Calculated properties

## Lu3Si2N3O4 (I-4m2)
PBEsol results
formation energy: -2.30 eV per atom

## hexagonal MnPtGa
optB88-vdW results
formation energy: -0.40 eV per atom

## Ti2VMoC4 (R3m)
LDA results
remark: doubtful: it includes the strain energy of another functional's geometry
formation energy: -0.59 eV per atom

## CuGa2AsS2 (I-4m2)
SCAN results
remark: doubtful: it includes the strain energy of another functional's geometry
formation energy: -0.56 eV per atom

## Al6TeO12 (R-3)
r2SCAN results
formation energy: -2.73 eV per atom

## Cs2Li2ZrSe4 (C222)
r2SCAN+D3(BJ)-ATM results
remark: doubtful: it includes the strain energy of another functional's geometry
formation energy: -1.55 eV per atom

## NiSiGe (F-43m)
optPBE-vdW results
formation energy: -0.14 eV per atom

## KCuS (Pnma)
SCAN+rVV10 results
remark: doubtful: it includes the strain energy of another functional's geometry
formation energy: -0.87 eV per atom

## Zn5AuCu2 (I4/mmm)
HSE06 results
remark: doubtful: it includes the strain energy of another functional's geometry
formation energy: -0.10 eV per atom

## InGa2SbAs2 (Cm)
PET-OMAD-S (machine-learned potential) results
formation energy: -0.20 eV per atom

## Na3VS2Se2 (Cmm2)
r2SCAN+D3(BJ) results
formation energy: -1.08 eV per atom

## YbLu3Co8 (P-4m2)
MACE-MPA-0 (machine-learned potential) results
formation energy: -0.26 eV per atom

## Cs2SnCl4IBr (I4mm)
HSE06 results
formation energy: -1.50 eV per atom

## SrAg2Cu (R3m)
HSE06 results
formation energy: -0.11 eV per atom

## Cd4SbAsI2 (I-4)
r2SCAN+SOC results
remark: doubtful: it includes the strain energy of another functional's geometry
formation energy: -0.41 eV per atom

## Pd3PtGeSi3 (P4mm)
vdW-DF3-opt2 results
remark: doubtful: it includes the strain energy of another functional's geometry
formation energy: -0.26 eV per atom